First-principles data

At the HSE06 level, tetragonal Na₃W₂N₅ (space group I4₁) shows a B (HSE06) of 42 GPa, a shear modulus calculated with the HSE06 hybrid functional of 14 GPa and a Young's modulus calculated with HSE06 of 38 GPa.